Simulation summary

Compound  Symmetry  Functional  Remark  Result  experiment
Hf₂NCl₂  R-3m, no. 166  r²SCAN+rVV10  -  volume 16.8 Å³ per atom  -
SrAgAs  P63/mmc  HSE06  -  computed band gap 0.36 eV  -
Zr2Pd  I4/mcm  PBEsol  -  energy of formation -0.49 eV per atom  -
ZrIBr  Pmn2₁, no. 31  rev-vdW-DF2  -  energy of formation -1.12 eV per atom  -
NaY3Bi2Te2  R-3m  PBEsol  -  net moment 0.00 μB per atom  -
NbSeBr  P6₃mc, no. 186  optB86b-vdW  -  volume 22.2 Å³ per atom  -
Zr₂Os  P-3m1, no. 164  r2SCAN  -  net moment 0.33 μB per atom  -
CuCl  Fm-3m, no. 225  r2SCAN  -  electronic permittivity 5.88; lowest optical vibration at Γ 43 cm⁻¹; highest vibration at Γ, with the longitudinal shift 153 cm⁻¹; mean frequency of the polar vibrations 43 cm⁻¹  CuCl (γ, F-43m): electronic permittivity = 3.61 (298 K)
RbInO2  P63/mmc  HSE06  -  computed band gap 3.71 eV  -
LiCa₂SiN₃  C2/m, no. 12  r2SCAN  without LO-TO splitting  top optical phonon 889 cm⁻¹  -
K2Sc2Se3S  Pm  r²SCAN+rVV10  -  density 3.64 g/cm³; energy above competing phases 6 meV/atom; cohesive energy 4.61 eV/atom  -
Cs₂LiInBi₂  Ibam, no. 72  r²SCAN+rVV10  -  net moment 0.00 μB per atom  -
allabogdanite (Fe₂P)  Pnma, no. 62  r2SCAN  -  net moment 1.02 μB per atom  Fe2P (hexagonal, P-62m): saturation moment per atom = 0.98 μB
BiSbI₄Cl₂  C2/m, no. 12  r²SCAN+D4  -  net moment 0.00 μB per atom  -
κ-Na₂Si₂O₅  -  r2SCAN  -  energy of formation -2.73 eV per atom  Na2Si2O5 (monoclinic, P21/c): formation enthalpy = -2473.6 kJ/mol, or -2.8486 eV/atom (298 K)
KBeP  P4/nmm, no. 129  HSE06  -  net moment 0.00 μB per atom  -